Calculated properties

crystal & system & method & remark & binding energy against the free atom (positive if bound) [eV] \\
\hline
one Sn atom adsorbed on (2×1)-O/Mo(110) with 1/2 ML O at 3-fold hollow sites & unreacted with the surface & r2SCAN+rVV10 & this method missed its lab check & 3.58 \\